DFT results

DFT (PBE) run on In5P4As (I-4m2), In-site Cd (CdIn) (site 2 of 3), x_Cd = 20% finished: a-axis lattice constant = 4.210 Å, lattice parameter c = 30.42 Å, ⟨dNN⟩ (dopant site, 4-fold coordination) = 2.600 Å, relative change in mean atomic volume = -0.381 %
LAK run on AgBiCl4, isolated sheet finished: calculated electronic band gap = 2.15 eV
DFT (PBE) run on Pb4SnSe5(100) (I4/mmm), film thickness 8.5 Å (remark: doubtful: it includes the strain energy of another functional's geometry) finished: surface energy = 0.28 J m⁻²
PBE+D3(BJ) run on GeSiCSn (P3m1) finished: average DOS within approximately ±0.2 eV of the Fermi level = 0.066 states/eV per atom
DFT (PBEsol) run on Ba2Sn (Pnma) finished: calculated electronic band gap = 0.00 eV
DFT (PBEsol) run on Zr2Ni (I4/mcm), (101) surface, 6.0 Å film finished: average DOS within approximately ±0.2 eV of the Fermi level = 1.212 states/eV per atom
DFT (PBEsol) run on Pb4SnTe5 (R-3m) finished: average volume per atom = 33.0 Å³ per atom
PBE+D3(BJ) run on HfZrSe6 (Pm) finished: average DOS within approximately ±0.2 eV of the Fermi level = 0.144 states/eV per atom